First-principles data

scalar-relativistic ωB97M-V gives a free pair of neutral zinc and yttrium atoms (lowest-lying state found, central collision (b = 0), energy in the centre-of-mass frame) (remark: not checked against measurements) a closest-approach distance at 1 eV of 2.355 Å, a closest-approach distance at 3 eV of 2.032 Å, a closest-approach distance at 10 eV of 1.671 Å, a closest-approach distance at 30 eV of 1.361 Å, a closest-approach distance at 100 eV of 1.060 Å and a closest-approach distance at 300 eV of 0.819 Å.

scalar-relativistic ωB97M-V gives a free pair of neutral lithium and tungsten atoms (lowest-lying state found, central collision (b = 0), energy in the centre-of-mass frame) (remark: not checked against measurements) a closest-approach distance at 300 eV of 0.533 Å, a closest-approach distance at 1000 eV of 0.3487 Å and a closest-approach distance at 3000 eV of 0.219 Å.

scalar-relativistic Hartree-Fock gives a free pair of neutral vanadium and indium atoms (lowest-lying state found, central collision (b = 0), energy in the centre-of-mass frame) (remark: not checked against measurements) a closest-approach distance at 1 eV of 2.363 Å, a closest-approach distance at 3 eV of 2.078 Å, a closest-approach distance at 10 eV of 1.741 Å, a closest-approach distance at 30 eV of 1.431 Å, a closest-approach distance at 100 eV of 1.113 Å and a closest-approach distance at 300 eV of 0.841 Å.

scalar-relativistic ωB97M-V gives a free pair of neutral neon and cadmium atoms (lowest-lying state found, central collision (b = 0), energy in the centre-of-mass frame) (remark: not checked against measurements) a closest-approach distance at 1 eV of 2.120 Å, a closest-approach distance at 3 eV of 1.802 Å, a closest-approach distance at 10 eV of 1.494 Å, a closest-approach distance at 30 eV of 1.240 Å, a closest-approach distance at 100 eV of 0.964 Å and a closest-approach distance at 300 eV of 0.714 Å.

scalar-relativistic LDA gives a free pair of neutral niobium and rhodium atoms (lowest-lying state found, central collision (b = 0), energy in the centre-of-mass frame) (remark: not checked against measurements) a closest-approach distance at 1 eV of 1.583 Å, a closest-approach distance at 3 eV of 1.548 Å, a closest-approach distance at 10 eV of 1.460 Å, a closest-approach distance at 30 eV of 1.319 Å, a closest-approach distance at 100 eV of 1.110 Å and a closest-approach distance at 300 eV of 0.902 Å.

scalar-relativistic ωB97M-V gives a free pair of neutral neon and osmium atoms (lowest-lying state found, central collision (b = 0), energy in the centre-of-mass frame) (remark: not checked against measurements) a closest-approach distance at 300 eV of 0.725 Å, a closest-approach distance at 1000 eV of 0.518 Å and a closest-approach distance at 3000 eV of 0.3542 Å.

scalar-relativistic MP2 gives a free pair of neutral nitrogen and oxygen atoms (lowest-lying state found, central collision (b = 0), energy in the centre-of-mass frame) (remark: not checked against measurements) a closest-approach distance at 1000 eV of 0.2326 Å and a closest-approach distance at 3000 eV of 0.1281 Å.

scalar-relativistic MP2 gives an isolated pair of neutral O and Y atoms (lowest electronic state found, head-on collision, by centre-of-mass energy) (remark: not checked against measurements) a closest-approach distance at 1000 eV of 0.4303 Å.

scalar-relativistic Hartree-Fock gives a free pair of neutral lithium and palladium atoms (lowest-lying state found, central collision (b = 0), energy in the centre-of-mass frame) (remark: not checked against measurements) a closest-approach distance at 1000 eV of 0.3234 Å and a closest-approach distance at 3000 eV of 0.1904 Å.

scalar-relativistic r2SCAN predicts that an isolated pair of neutral Ir atoms (lowest electronic state found, head-on collision, by centre-of-mass energy) (remark: not checked against measurements; lacks spin-orbit coupling, which matters here) has a closest-approach distance at 1 eV of 1.782 Å, a closest-approach distance at 3 eV of 1.728 Å, a closest-approach distance at 10 eV of 1.608 Å, a closest-approach distance at 30 eV of 1.442 Å, a closest-approach distance at 100 eV of 1.222 Å and a closest-approach distance at 300 eV of 1.005 Å.

scalar-relativistic MP2 gives an isolated pair of neutral K and Re atoms (lowest electronic state found, head-on collision, by centre-of-mass energy) (remark: not checked against measurements; lacks spin-orbit coupling, which matters here) a closest-approach distance at 3 eV of 2.050 Å, a closest-approach distance at 10 eV of 1.642 Å, a closest-approach distance at 30 eV of 1.368 Å and a closest-approach distance at 100 eV of 1.077 Å.

scalar-relativistic MP2 gives an isolated pair of neutral Kr and Lu atoms (lowest electronic state found, head-on collision, by centre-of-mass energy) (remark: not checked against measurements) a closest-approach distance at 1000 eV of 0.678 Å.

scalar-relativistic LDA predicts that a free pair of neutral indium and xenon atoms (lowest-lying state found, central collision (b = 0), energy in the centre-of-mass frame) (remark: not checked against measurements) has a closest-approach distance at 1 eV of 2.516 Å, a closest-approach distance at 3 eV of 2.248 Å, a closest-approach distance at 10 eV of 1.913 Å, a closest-approach distance at 30 eV of 1.597 Å, a closest-approach distance at 100 eV of 1.266 Å and a closest-approach distance at 300 eV of 1.003 Å.

scalar-relativistic ωB97M-V predicts that a free pair of neutral germanium and mercury atoms (lowest-lying state found, central collision (b = 0), energy in the centre-of-mass frame) (remark: not checked against measurements) has a closest-approach distance at 1 eV of 2.081 Å, a closest-approach distance at 3 eV of 1.913 Å, a closest-approach distance at 10 eV of 1.675 Å, a closest-approach distance at 30 eV of 1.433 Å, a closest-approach distance at 100 eV of 1.165 Å and a closest-approach distance at 300 eV of 0.927 Å.

scalar-relativistic ωB97M-V predicts that a free pair of neutral sulfur and zirconium atoms (lowest-lying state found, central collision (b = 0), energy in the centre-of-mass frame) (remark: not checked against measurements) has a closest-approach distance at 1000 eV of 0.532 Å and a closest-approach distance at 3000 eV of 0.3604 Å.

scalar-relativistic PBE0 predicts that an isolated pair of neutral S atoms (lowest electronic state found, head-on collision, by centre-of-mass energy) (remark: not checked against measurements) has a closest-approach distance at 1 eV of 1.478 Å, a closest-approach distance at 3 eV of 1.433 Å, a closest-approach distance at 10 eV of 1.325 Å, a closest-approach distance at 30 eV of 1.163 Å, a closest-approach distance at 100 eV of 0.918 Å and a closest-approach distance at 300 eV of 0.651 Å.

scalar-relativistic ωB97M-V predicts that a free pair of neutral antimony and barium atoms (lowest-lying state found, central collision (b = 0), energy in the centre-of-mass frame) (remark: not checked against measurements) has a closest-approach distance at 1 eV of 2.341 Å, a closest-approach distance at 3 eV of 2.199 Å, a closest-approach distance at 10 eV of 1.948 Å, a closest-approach distance at 30 eV of 1.657 Å, a closest-approach distance at 100 eV of 1.316 Å and a closest-approach distance at 300 eV of 1.022 Å.

scalar-relativistic CCSD(T) gives a free pair of neutral yttrium and lead atoms (lowest-lying state found, central collision (b = 0), energy in the centre-of-mass frame) (remark: not checked against measurements; lacks spin-orbit coupling, which matters here) a closest-approach distance at 1 eV of 2.238 Å, a closest-approach distance at 3 eV of 2.095 Å, a closest-approach distance at 10 eV of 1.855 Å, a closest-approach distance at 30 eV of 1.584 Å and a closest-approach distance at 100 eV of 1.264 Å.

scalar-relativistic MP2 predicts that a free pair of neutral hydrogen and arsenic atoms (lowest-lying state found, central collision (b = 0), energy in the centre-of-mass frame) (remark: not checked against measurements) has a closest-approach distance at 1000 eV of 0.1667 Å and a closest-approach distance at 3000 eV of 0.0858 Å.

scalar-relativistic PBE0 gives a free pair of neutral fluorine and silicon atoms (lowest-lying state found, central collision (b = 0), energy in the centre-of-mass frame) (remark: not checked against measurements) a closest-approach distance at 1 eV of 1.183 Å, a closest-approach distance at 3 eV of 1.148 Å, a closest-approach distance at 10 eV of 1.063 Å, a closest-approach distance at 30 eV of 0.934 Å, a closest-approach distance at 100 eV of 0.749 Å and a closest-approach distance at 300 eV of 0.521 Å.

scalar-relativistic MP2 predicts that an isolated pair of neutral As and Tc atoms (lowest electronic state found, head-on collision, by centre-of-mass energy) (remark: not checked against measurements; less sure, as one determinant describes the pair poorly) has a closest-approach distance at 100 eV of 1.103 Å.

scalar-relativistic PBE0 predicts that a free pair of neutral molybdenum and silver atoms (lowest-lying state found, central collision (b = 0), energy in the centre-of-mass frame) (remark: not checked against measurements) has a closest-approach distance at 1 eV of 2.084 Å, a closest-approach distance at 3 eV of 1.943 Å, a closest-approach distance at 10 eV of 1.706 Å, a closest-approach distance at 30 eV of 1.448 Å, a closest-approach distance at 100 eV of 1.159 Å and a closest-approach distance at 300 eV of 0.921 Å.

scalar-relativistic LDA predicts that an isolated pair of neutral Ga and Kr atoms (lowest electronic state found, head-on collision, by centre-of-mass energy) (remark: not checked against measurements) has a closest-approach distance at 1000 eV of 0.602 Å and a closest-approach distance at 3000 eV of 0.4181 Å.

scalar-relativistic ωB97M-V gives an isolated pair of neutral Ru and Te atoms (lowest electronic state found, head-on collision, by centre-of-mass energy) (remark: not checked against measurements) a closest-approach distance at 1 eV of 1.936 Å, a closest-approach distance at 3 eV of 1.860 Å, a closest-approach distance at 10 eV of 1.699 Å, a closest-approach distance at 30 eV of 1.491 Å, a closest-approach distance at 100 eV of 1.224 Å and a closest-approach distance at 300 eV of 0.968 Å.